Computed values

Q: What does optB88-vdW//rev-vdW-DF2 give for the reaction RuO3(OH)* → RuO3* + OH* on Ru(10-11) (remark: the same calculation in rev-vdW-DF2 missed its lab check; a bond is so stretched that an adsorbate may be little more than its pieces)?
A: The activation barrier relative to the adsorbed reactant is 0.44 eV.

Q: What does r2SCAN+rVV10 give for the reaction Cl* + H* → HCl(g) (recombinative desorption) at the two atoms of one dimer (Si-Cl and Si-H) on otherwise clean Si(001)-2×1 with one Sn atom substituted at the nearest equivalent top-layer site that is not bonded to the site (2.36 nm² cell)?
A: The ZPE(separated products) − ZPE(initial state) is -0.08 eV.

Q: What does DFT (r2SCAN) give for germanium at an interstitial site in Si2N2O [Cmc21] (in the lowest form on its migration path) (remark: not checked against measurements)?
A: The P_min (q = +2, EF at VBM), lowest principal value of the elastic dipole tensor Pij (P > 0 for expansion) is -4.2 eV, the middle of the three eigenvalues of the elastic dipole P, charge state q = +2, Fermi level pinned at the VBM, P > 0 for expansion is -2.3 eV and the largest eigenvalue of the defect force-dipole tensor at charge +2, with the Fermi level at the valence band edge (positive when the defect expands the lattice) is 3.2 eV.

Task: estimate the HSE06 ΔSCF on r2SCAN+rVV10 geometries result for a surface Zr atom (bonded to 7 O, and to F of the adsorbate; 1.6 Å below the adsorbate-free surface's top heavy atom) beside reacted SiF4 (split into F3Si (on O and Zr) and F (on Zr)) on clean monoclinic ZrO2(-111) surface (coverage 0.75 per nm²) (remark: its lab check passed, but had no case like this; its calibration, in a metal, may not carry over; other products may be lower; less sure for a transition metal in a compound).
Answer: Zr 3d5/2 core-level binding energy (CLBE, from the surface's pre-adsorption vacuum level, aligned to one measured peak) 187.04 eV

Q: What does r2SCAN+rVV10 give for one H2 molecule in amorphous SiOₓ with x = 1.75 (modelled as Si40O70) (at one cell's bottleneck, in a ring of 8 Si and 7 O atoms, centred 2.19 Å from the nearest atom of the undisturbed glass, closest contact H to O 2.22 Å, at the transition state) (remark: the glass is a bond-switching model)?
A: The total Bader charge of the molecule is 0.00 e, the molecular bond length is 0.737 Å, the maximum displacement magnitude among the glass matrix atoms is 0.23 Å and the host strain energy is 0.12 eV.

Q: What does B2GP-PLYP-D3(BJ)//ωB97X-D3(BJ) give for the gas-phase dissociation HfBr(NMe2)2 → Hf(NMe2)2 + Br (remark: not checked against measurements)?
A: The bond cleavage energy at 0 K is 4.58 eV.

Task: estimate the ωB97M-V with measured sublimation enthalpies and rev-vdW-DF2's formation energy of the solid result for the reaction TiCl4(g) + 13/3 Al(CH3)3(g) + 13/2 H2(g) → Al3Ti(s) + 4/3 AlCl3(g) + 13 CH4(g) (remark: this method missed its lab check).
Answer: reaction enthalpy at 298 K -9.29 eV

Task: estimate the DFT (r2SCAN) result for sodium at an interstitial site in Pb2ZrTiO6 [R3m].
Answer: net atomic charge of Na from Bader analysis, defect charge state +1 0.82 e

Task: estimate the PBEsol on rescaled r2SCAN geometries (VASP) result for P on C's site at the quadruple Shockley stacking fault (4,4) on (0001) in SiC [P63mc] (4H polytype, Zhdanov numbers counted towards the Si face, charge +1, relative to its cubic site in the bulk on the polar fault's lower-energy side) (remark: not checked against measurements; uncertain by about 0.01 eV from the potential step across the fault).
Answer: site energy at 0.9 Å from the fault center toward the cation face (hexagonal stacking) 0.147 eV, site energy at 1.6 Å from the fault center toward the anion face (cubic stacking) 0.160 eV and site energy at 4.1 Å from the fault center toward the anion face (cubic stacking) 0.104 eV

Task: estimate the DFT (r2SCAN) result for monoclinic (P21/c) Hf0.5Zr0.5O2 with Al on 6.25% of the cation sites and Ta on 6.25% of the cation sites (clamped to the polar phase's (001) plane at +2% biaxial strain, in its own lowest orientation, one quasi-random Hf14Zr14Al2Ta2O64 cell) (remark: not checked against measurements).
Answer: mean static k value at fixed strain 19.4, low-frequency clamped dielectric constant normal to the film, long and twofold axes in-plane 21.8, mean optical dielectric constant 4.67, ε_min^S (static, smallest principal value) 16.3, median principal value of the static relative permittivity tensor, constant strain 19.9 and greatest principal value of the static relative permittivity tensor at zero strain change 21.9

Task: estimate the a collision-limit estimate on ωB97M-V//PBE0-D3(BJ) result for the gas-phase reaction Al(MeCp)3 → Al(MeCp)2 + MeCp (remark: not checked against measurements).
Answer: upper bound on log10(k∞/s⁻¹) at 200 °C -8.7, upper bound on log10(k∞/s⁻¹) at 300 °C -3.5 and upper bound on log10(k∞/s⁻¹) at 400 °C 0.1

Task: estimate the PBEsol on rescaled r2SCAN geometries result for a freestanding [110]-oriented nanowire, 0.58 nm in diameter, of WSi2 [I4/mmm] (9 atoms per repeat, as W3Si6, 300 K, current along the wire) (remark: not checked against measurements; partly reconstructed from the ideal cut).
Answer: ballistic conductance at E − EF = -0.2 eV 1.64 G₀, ballistic conductance at E − EF = -0.1 eV 2.63 G₀, ballistic conductance at E − EF = +0.1 eV 4.48 G₀ and ballistic conductance at E − EF = +0.2 eV 4.55 G₀

Q: What does r2SCAN+rVV10 on rescaled rev-vdW-DF2 geometries give for Cl substituting for one Ni atom at a depth of 1.4 Å in Al-terminated NiAl(100) (remark: the same calculation in rev-vdW-DF2 missed its lab check on pure metals; the clean slab may be magnetic; metastable, as the impurity lies over 1 eV lower away from the site)?
A: The E_sub (Cl from HCl(g) − ½ H2(g), Ni to FM bulk Ni) is 4.32 eV.

Task: estimate the r2SCAN+rVV10//rev-vdW-DF2 result for *CHCHCHCHCHO + *O → *CHCCHCHCHO + *OH on Mo(110) (remark: not checked against measurements).
Answer: ΔrE for separately adsorbed species 0.40 eV

Task: estimate the HSE06 on r2SCAN geometries result for a Ga atom (bonded to 4 O; 3.67 Å from the defect) at interstitial H (charge -1; as a hydroxyl; nearest metals Ga at 2.4 Å, Ga at 2.4 Å, Ga at 2.8 Å, Ga at 3.0 Å and Ga at 3.3 Å) in non-crystalline Ga2O3 (remark: such values missed their lab check; a learned potential made the glass; metals trap two of the electrons, and in HSE06 such forms are almost never as stable as charge +1; includes a lasting rearrangement of the glass).
Answer: ⁷¹Ga quadrupolar coupling constant C_Q -25.2 MHz

Q: What does DFT (r2SCAN) give for an O atom (bonded to 3 Hf at 2.05 to 2.09 Å; 4.1 Å into the amorphous HfO2 from the electrode's outer plane) in a stack of a-HfO2 between two TiN(001) contacts (5.2 extra O/nm²) (remark: one small model of the interface; the stack has a lower, rebuilt form)?
A: The Bader atomic charge QB(O) in the electronic ground state is -1.32 e and the screening charge (electrons gained) on the core-hole atom in bands within roughly 1 eV of EF is 0.00.

Q: What does r2SCAN+rVV10 + harmonic transition-state theory on rescaled rev-vdW-DF2 geometries and vibrations give for outward diffusion of B at the Co/Si-terminated CoSi(100) surface (1.3 B atoms/nm², from its most stable site up to 2.15 Å deep to that on the surface) (remark: not checked against measurements; the slab may have a lower magnetic state; a host atom moved far off its site; metastable, as a structure with a displaced host atom lies lower)?
A: The lg(k/s⁻¹) at 200 °C is 10.0, the lg(k/s⁻¹) at 300 °C is 10.5 and the lg(k/s⁻¹) at 400 °C is 10.8.

Q: What does RPBE give for the Σ19 (331)[1-10] symmetric tilt grain boundary in rock-salt HfN (remark: not checked against measurements)?
A: The work of separation is 2.59 J m⁻².

Task: estimate the r2SCAN+rVV10 result for ruthenium at an interstitial site in rhombohedral GeTe (remark: the spin is unsure; a lower state may be missing).
Answer: unpaired-electron count n_unp at a net charge of +1 1, unpaired-electron count n_unp at a net charge of -1 1, unpaired-electron count n_unp at a net charge of -2 0.0, Ru local moment for q = +1 (PAW sphere) 0.45 μB and Ru local moment for q = -1 (PAW sphere) 0.41 μB

Q: What does ωB97X-D3(BJ) give for gaseous COF2⁻ (doublet, anion of: carbonyl fluoride)?
A: The zero point energy (ZPE) is 0.293 eV.

Task: estimate the ωB97X-D3(BJ) result for gaseous CrCl3 (name: chromium trichloride).
Answer: zero point energy (ZPE) 0.105 eV

Task: estimate the ωB97X-D3(BJ) result for gaseous S(OH)⁻ (singlet, anion of: hydroxosulfur).
Answer: S partial atomic charge (Hirshfeld) -0.74 e and Hirshfeld charge of the hydroxo ligand -0.26 e

Task: estimate the r2SCAN+rVV10//rev-vdW-DF2 result for the surface reaction Mo(HF)N(ads) → MoN(ads) + HF(ads) on Mo/N-terminated β-Mo2N(001) (remark: this method puts whole depositions too far uphill).
Answer: ΔrE for separately adsorbed species 0.32 eV

Task: estimate the rev-vdW-DF2 result for D0a Cu3Al.
Answer: ΔEf -0.19 eV/atom
Experiment gives Cu3Al (phase not stated) a formation enthalpy of -16.8 kcal/mol (298 K).